{"compound": "In2GeO", "space_group": "R-3m, rhombohedral", "method": "MACE-MPA-0 (machine-learned potential)", "volume [Å³ per atom]": 20.1}
{"compound": "MgHg3SeTe3", "space_group": "R3m, rhombohedral", "system": "+0.8% biaxial strain parallel to (0001)", "method": "r²SCAN+D3(BJ)-ATM", "volume [Å³ per atom]": 33.4}
{"compound": "CsCuF5", "space_group": "C2/m, monoclinic", "system": "at the lattice parameters of CsAgF5", "method": "GGA-PBEsol", "remark": "doubtful", "mean distance to the nearest neighbour [Å]": 2.019}
{"compound": "YCd2SbO6", "space_group": "R3, rhombohedral", "system": "[0001], [11-20] shear strain component = +2.25%", "method": "LDA", "calculated band gap [eV]": 1.80}